DFT results

Pt<sub>2</sub>Ni<sub>3</sub>Cu<sub>5</sub> in No. 187, Au<sub>Ni</sub> (site 2 of 2), Au doping level: 11.1%
functional: DFT-PBEsol
remark: doubtful
spin polarization near the Fermi level: -8.61 %
total magnetic moment per cell: 0.746 Bohr magnetons
largest single-site spin moment (m<sub>max</sub>): 0.158 Bohr magnetons

Au<sub>5</sub>Sn in No. 155, Fe<sub>Sn</sub>, 1/4 substitution
functional: hybrid DFT (HSE06)
spin polarization near the Fermi level: 2.14 %
largest single-site spin moment (m<sub>max</sub>): 3.686 Bohr magnetons

Nb<sub>5</sub>Mo<sub>4</sub>Fe in No. 123, (110) surface, slab thickness = 9.0 Å
functional: hybrid DFT (HSE06)
spin polarization near the Fermi level: 0.61 %
largest single-site spin moment (m<sub>max</sub>): 2.836 Bohr magnetons

Fe2 P2 U1 in P4/nmm
functional: AM05
spin polarization near the Fermi level: 20.91 %
largest single-site spin moment (m<sub>max</sub>): 0.393 Bohr magnetons

LaMn<sub>2</sub>SiN in No. 63, (100) surface, slab thickness = 3.8 Å
functional: DFT (r2SCAN)
remark: not the ground state; doubtful
spin polarization near the Fermi level: -14.66 %

VPd<sub>3</sub>Au<sub>12</sub> in No. 123, neutral Pd<sub>Au</sub> (site 2 of 5), 32-atom host supercell
functional: DFT (r2SCAN)
spin polarization near the Fermi level: 21.54 %
total magnetic moment per cell: 5.663 Bohr magnetons
largest single-site spin moment (m<sub>max</sub>): 2.607 Bohr magnetons

Sc<sub>5</sub>Co<sub>4</sub>Ga in No. 123, (110) surface, slab thickness = 8.8 Å
functional: DFT (r2SCAN)
remark: doubtful
spin polarization near the Fermi level: -18.91 %

NaRhF6 in No. 225, oxygen incorporated on the fluorine sublattice, O doping level: 4.17%
functional: DFT (LDA)
spin polarization near the Fermi level: -55.13 %
total magnetic moment per cell: 8.222 Bohr magnetons
largest single-site spin moment (m<sub>max</sub>): 1.106 Bohr magnetons

Fe<sub>2</sub>CoPtNi<sub>2</sub> in No. 99, (110) surface, slab thickness = 5.5 Å
functional: HISS
remark: doubtful
spin polarization near the Fermi level: 2.04 %

Mg<sub>4</sub>MnPd<sub>5</sub> in No. 123
functional: r2SCAN+rVV10
remark: not the ground state
spin polarization near the Fermi level: -5.99 %
largest single-site spin moment (m<sub>max</sub>): 4.228 Bohr magnetons

MoVSn2S8 in P3m1
functional: HSE06+D3(BJ)
remark: doubtful: the average over energy may be far from the value at the Fermi level itself, and can even change the other way
spin polarization near the Fermi level: 31.61 %

ScCoSn4 in Fmmm, Fe substituting for Co, 1 in 4
functional: r2SCAN+rVV10
remark: doubtful
spin polarization near the Fermi level: 0.34 %
total magnetic moment per cell: 0.901 Bohr magnetons
largest single-site spin moment (m<sub>max</sub>): 2.268 Bohr magnetons

Cu<sub>2</sub>Ru<sub>3</sub>O<sub>8</sub> in No. 12, (100) surface, slab thickness = 4.7 Å
functional: r2SCAN+rVV10
remark: doubtful: the cells may be in different spin or electronic states, so their differences needn't come from the stated change
spin polarization near the Fermi level: 52.68 %

CrGa<sub>2</sub>Sb<sub>2</sub> in No. 72, (010) surface, slab thickness = 11.7 Å
functional: DFT (r2SCAN)
remark: doubtful
spin polarization near the Fermi level: -57.50 %

EuPdP in No. 194, (11-20) surface, slab thickness = 6.2 Å
functional: DFT (r2SCAN)
spin polarization near the Fermi level: 53.78 %
largest single-site spin moment (m<sub>max</sub>): 6.790 Bohr magnetons

Sc<sub>3</sub>TaCo<sub>4</sub> in No. 123, Fe<sub>Co</sub> (8-fold site), 1/16 substitution
functional: DFT-PBEsol
spin polarization near the Fermi level: 9.03 %